First-principles data

compound  space group  functional  result
tetragonal BaCuIn2Sn  I4mm, No. 107  r²SCAN  unscreened free-electron (Drude) plasma energy 4.44 eV; smallest principal Drude plasma energy ħω_p 3.25 eV; lowest plasmon energy ħω_pl 11.44 eV; solar absorptance at zero transmittance 42 %; visible light transmittance of a 10 nm film 19 %; spectral width of the indefinite-permittivity range 0.00 eV
rhombohedral ThRhH6  R-3m, No. 166  r²SCAN  unscreened free-electron (Drude) plasma energy 3.56 eV; smallest principal Drude plasma energy ħω_p 3.31 eV; lowest plasmon energy ħω_pl 15.30 eV; interband absorption onset energy 0.32 eV; solar absorptance at zero transmittance 66 %; visible light transmittance of a 10 nm film 73 %
cubic Ni2VGa  Fm-3m, No. 225  r²SCAN  unscreened free-electron (Drude) plasma energy 3.59 eV; lowest plasmon energy ħω_pl 16.46 eV; solar absorptance at zero transmittance 45 %; visible light transmittance of a 10 nm film 14 %; average interband ε₂ between 800 and 2500 nm 29
tetragonal YRuPtGe2  I-4m2, No. 119  r²SCAN  unscreened free-electron (Drude) plasma energy 4.15 eV; smallest principal Drude plasma energy ħω_p 3.49 eV; lowest plasmon energy ħω_pl 15.34 eV; LSPR quality factor −ε′/ε″ (λ = 633 nm) 0.03; solar absorptance at zero transmittance 47 %; visible light transmittance of a 10 nm film 32 %